DFT results

rhombohedral AlAu4Ag2Y in R-3m by r2SCAN (remark: elastically unstable) → density 12.6 g/cm³
monoclinic ScNbP2O12S in Cc by r2SCAN → density 2.84 g/cm³
tetragonal Zn4Au3La in P4/mmm by r2SCAN (remark: elastically unstable) → density 10.4 g/cm³
KZrSnF7 in Pmna by r2SCAN (remark: elastically unstable) → density 4.11 g/cm³
orthorhombic In2Au2Ag in Pmmn by r2SCAN → density 11.5 g/cm³
monoclinic TaSnF7 in P2_1/m by r2SCAN → density 5.82 g/cm³
orthorhombic Ti4LaSr3O12 in Amm2 by r2SCAN+U → density 5.42 g/cm³
Sr2Pd4Sn3Bi in P-4m2 by r2SCAN → density 8.08 g/cm³
Ca3AuGa2 in Cmmm by r2SCAN (remark: elastically unstable) → density 5.26 g/cm³
monoclinic Ag2NbO6P in C2/m by r2SCAN → density 5.43 g/cm³
orthorhombic Fe3Ba3O8 in Amm2 by r2SCAN+U → density 5.87 g/cm³
tetragonal BiLaO4 in I4_1/a by r2SCAN (remark: elastically unstable) → density 7.60 g/cm³
RbCdZrF7 in Cmcm by r2SCAN → density 4.35 g/cm³
tetragonal Al3Pt4PdY2 in P-4m2 by r2SCAN → density 10.4 g/cm³
SrPtF5 in C2/c by r2SCAN → density 5.16 g/cm³
IrAsO4 in I41md by r2SCAN → density 8.93 g/cm³
tetragonal SnGaRh2Ca in P4/nmm by r2SCAN → density 7.31 g/cm³
hexagonal MoW2S6 in P-6m2 by r2SCAN+rVV10 → density 6.49 g/cm³
orthorhombic Sn4Ag4Dy3 in Immm by r2SCAN → density 9.13 g/cm³
cubic AuPd2Mg in Fm-3m by r2SCAN → density 11.3 g/cm³
rhombohedral Pd6Te in R-3m by r2SCAN (remark: elastically unstable) → density 11.4 g/cm³
Sr7Ru6O21 in R3 by r2SCAN → density 6.11 g/cm³
trigonal Rh3Ba2 in P-3m1 by r2SCAN+rVV10 → density 6.21 g/cm³
monoclinic VLaOSe2 in C2/m by r2SCAN → density 6.23 g/cm³